First-principles data

Crystal & Symmetry & Functional & Atomic volume [Å^3/atom] \\
\hline
NaMn3O6 & Cmcm & r²SCAN+rVV10 & 12 \\
Gd2RhAl6Si4 & R-3m & DFT-r2SCAN & 19 \\
RhTe6Cl3 & R-3c & r²SCAN+D4 & 29 \\
perovskite gadolinium orthogallate & - & DFT-r2SCAN & 11 \\
UCoC2 & P4/nmm & DFT-r2SCAN & 11 \\
Sm4Fe3TiO12 & P-1 & r²SCAN+U & 12 \\
K2Mg2W2O9 & P321 & r²SCAN+rVV10 & 13 \\
Sr3NiScO6 & C2/c & r²SCAN+U & 13 \\